Simulation summary

## TiWN2 (titanium tungsten nitride) (P-6m2)
r²SCAN+SOC results
formation enthalpy: -0.93 eV per atom

## HgPb3S3Se (R3m)
GGA-PBEsol results
formation enthalpy: -0.42 eV per atom

## Ca-Cd compound Ca3Cd2 (P-3m1)
GGA-PBEsol results
formation enthalpy: -0.23 eV per atom

## SnPb2S2I2 (C2/m)
HSE results
formation enthalpy: -0.58 eV per atom

## Pd-Cd-Cu compound Pd2CdCu3 (P4/mmm)
BEEF-vdW results
formation enthalpy: -0.10 eV per atom

## Sr2YAgSe4 (strontium yttrium silver selenide) (P2/m)
r²SCAN+SOC results
formation enthalpy: -1.84 eV per atom

## Eu-Cu-In compound Eu2Cu2In (Immm)
HSE results
formation enthalpy: -0.27 eV per atom

## Ti-Nb-In compound TiNbIn2 (P4/mmm)
AM05 results
formation enthalpy: -0.13 eV per atom